DFT results

Task: estimate the LAK on r²SCAN geometries result for a Zn atom (bonded to 4 O; 3.84 Å from the defect) at an O vacancy (charge 0; the missing O was bonded to 1 In and 3 Zn; nearest metals In at 1.7 Å, Zn at 1.8 Å, Zn at 2.1 Å, Zn at 2.5 Å and In at 3.3 Å) in amorphous indium zinc oxide with an atomic In:Zn ratio of 1:3 (remark: such values missed their lab check; a learned potential made the glass; it may ionize in a larger cell).
Answer: ⁶⁷Zn quadrupolar coupling constant C_Q 11.8 MHz